First-principles data

## S4SeSn4Te3, 2D form
HSE06 results
computed energy band gap: 0.00 eV

## ClF4Ge4N (space group Cm)
rVV10 results
cell volume per atom: 20.2 Å³/atom

## CoFe3Ni2 (space group C2/m), +3% isotropic strain within the (001) plane
SevenNet-0 (machine-learned potential) results
energy relative to the unstrained structure: 10.06 meV/atom
mean in-plane stress σ∥ (positive = tensile): 4.600 GPa

## ordered Al0.5In1.5O3 (space group R-3)
LDA results
E_f: -2.26 eV/atom